{"formula": "reaction Ru(dmbd)(CO)3* + O* → Ru(CH3C(CH2)C(CH2)CH2)(CO)3* + OH* on Ru(10-15)", "case": "dmbd: 2,3-dimethylbutadiene", "xc": "RPBE//rev-vdW-DF2", "activation barrier from the separately adsorbed reactants [eV]": 1.90}
{"formula": "elementary step cyclo[C(CHCH₃)CH(O)CHCHCH]* + O* -> cyclo[C(CHCH₂)CH(O)CHCHCH]* + OH* on the Rh(100) surface", "xc": "optB88-vdW//rev-vdW-DF2", "remark": "the same calculation in rev-vdW-DF2 missed its lab check", "activation barrier from the separately adsorbed reactants [eV]": 1.03}